## Ni interstitial in carbon-doped oxide (SiCOH) with CH3:Si = 2:3, q = -1, ensemble mean over amorphous models, lowest-energy site in each
DFT (r2SCAN) results
remark: this method missed its lab check; the glass is a bond-switching model
distance from Ni to its nearest atom: 1.68 Å

## silicon carbide (space group P63mc, hexagonal), Ni_Si at the C-core 30° Shockley partial in the basal plane, 4H polytype, Burgers vector 1/3⟨1-100⟩, line along ⟨11-20⟩, glide plane (0001), core structure: glide set, with its core atoms paired along the line, one defect per 12.3 Å of line
DFT (r2SCAN) results
distance from Ni to its nearest atom (at the core, charge -1): 1.97 Å
Löwdin charge of Ni (at the core, charge -1): 0.96 e
Hirshfeld moment of Ni (at the core, charge -1): 0.68 μB
distance of its best site from the core's centre (charge -1): 1.5 Å
excess Voronoi volume of its best site in the clean core (charge -1): 11.6 %

## tungsten (space group Im-3m, cubic), substitutional Ni on the W site at the 1/2⟨111⟩ screw dislocation, Burgers vector b = 1/2⟨111⟩, ξ = ⟨111⟩, linear defect density of 1 per 8.2 Å
DFT (PBEsol) results
distance from Ni to its nearest atom (in the bulk): 2.71 Å
Löwdin charge of Ni (in the bulk): 0.48 e